DFT results

AlIr [Pm-3m, no. 221], Au diffusing by the vacancy mechanism, replacing aluminum, with an aluminum-site vacancy as its partner by r²SCAN => q_Bader(Au) at the transition state -0.20 e, m_Au at the TS 0 μ_B, relaxation volume ΔV_rel at the transition state 7.6 Å3, nearest gold-iridium distance at the transition state 2.46 Å
Ni3Si [Pm-3m, no. 221], substitutional Au impurity at the Ni site by r²SCAN => Au Bader charge -0.80 e, Au magnetic moment 0 μ_B, Ω_rel 8.4 Å3, d_min(Au-Ni) 2.53 Å, d_min(Au-Si) 2.58 Å
Ta5N6 [P63/mcm, no. 193], substitutional Au impurity at the Ta site, lowest-energy inequivalent site by r²SCAN => Au Bader charge 0.45 e, Au magnetic moment 0 μ_B, Ω_rel 6.5 Å3, d_min(Au-N) 2.29 Å, d_min(Au-Ta) 2.82 Å